Computed values

| Formula | Space group | Case | Method | Remark | Result |
|---|---|---|---|---|---|
| cubic magnesium indate | Fd3̄m, #227 | on the lattice of CdIn2O4 | GGA-PBEsol | - | nearest-neighbor distance averaged over all atoms 2.150 angstrom; avg. NN distance at the Mg site (4 neighbors) 2.116 angstrom |
| rhombohedral Bi₂RuFeO₆ | R3, #146 | - | GGA-PBE | - | a-axis length 5.661 angstrom; c 13.89 angstrom; theoretical density 8.671 g/cc; nearest-neighbor distance averaged over all atoms 2.089 angstrom |
| orthorhombic MgZn₂HgSe₄ | Pmm2, #25 | +1% biaxial strain in the (001) plane | PBE+D3(BJ) | - | calculated minimum direct energy gap 0.984 eV |
| monoclinic Sn₃GeTe₈ | P2/m, #10 | - | GGA-PBE | - | average DOS within approximately ±0.4 eV of the Fermi level 0.623 states/eV per atom |
| tetragonal WMoO₆ | P4mm, #99 | at 9 GPa | GGA-PBE | without LO-TO splitting | highest Γ-point phonon frequency 1054 cm^-1 |
| monoclinic Ga₃NPAs | Cm, #8 | +1% biaxial strain in the (001) plane | GGA-PBEsol | - | mean atomic volume 17.7 Å^3/atom |
| Ge2NF | Pmn21 | - | GLLB-SC | - | hole conductivity effective mass (directional harmonic mean) 0.769 m₀ |
| hexagonal BaZrTe₃ | P6₃/mmc, #194 | - | PW91 | - | average DOS within approximately ±0.2 eV of the Fermi level 0.410 states/eV per atom |
| tetragonal Mg₂HgSeTe₂ | I4̄m2, #119 | - | HSE03 | - | calculated bandgap 1.41 eV |
| monoclinic Ba₂SrTi₃O₉ | Cm, #8 | - | PBE+U | doubtful | hole conductivity effective mass (directional harmonic mean) 1.146 m₀ |
| cubic MgLu | Pm3̄m, #221 | on the lattice of MgDy | LDA (VWN) | - | average DOS within approximately ±0.2 eV of the Fermi level 1.168 states/eV per atom; mean Fermi velocity ⟨v_F⟩ 3.825 10⁵ m/s |
| hexagonal Co₂CuAl | P6̄m2, #187 | - | MACE-MPA-0 (machine-learned potential) | - | polycrystalline shear modulus in the Voigt-Reuss-Hill approximation 63.77 GPa; Young's modulus E in the Hill approximation 166.9 GPa; elastic tensor component C11 224.1 GPa; elastic tensor component C12 121.3 GPa; elastic tensor component C13 83.13 GPa; elastic tensor component C33 288.4 GPa |